According to DFT-r2SCAN, La2Zn3Ga5 (Ibam) has a wavelength at the reflectance minimum of 700 nm and a reflectance at the dip minimum of 56 %.
According to DFT-r2SCAN, SrMgZn2In2 (P-3m1) has a wavelength at the reflectance minimum of 660 nm and a reflectance at the dip minimum of 61 %.
According to DFT-r2SCAN, L10 Ni2FeGa (I4/mmm) has a wavelength at the reflectance minimum of 720 nm and a reflectance at the dip minimum of 44 %.
At the DFT-r2SCAN level, NbCo4Cu (F-43m) shows a wavelength at the reflectance minimum of 470 nm and a reflectance at the dip minimum of 54 %.
According to DFT-r2SCAN, ScPd3Au2 (Cmmm) has a wavelength at the reflectance minimum of 460 nm and a reflectance at the dip minimum of 51 %.
At the DFT-r2SCAN level, La6Ir2Pt (P-31m) shows a wavelength at the reflectance minimum of 480 nm and a reflectance at the dip minimum of 31 %.
At the DFT-r2SCAN level, Y3Pt8Cu (R3m) shows a wavelength at the reflectance minimum of 720 nm and a reflectance at the dip minimum of 52 %.
According to r²SCAN+rVV10, YScTe2 (P-3m1) has a wavelength at the reflectance minimum of 530 nm and a reflectance at the dip minimum of 20 %.